Q: What does HSE06+BSE give for NaGaSbH (P63mc)?
A: The median energy of the optical transitions is 3.144 eV.

Task: estimate the r²SCAN+D3(BJ) result for HfSe3 (No. 11) (-2% biaxial strain in the (001) plane).
Answer: median energy of the optical transitions 4.224 eV, energy relative to the unstrained cell 8.583 meV/atom and mean in-plane stress, positive in tension -2.997 GPa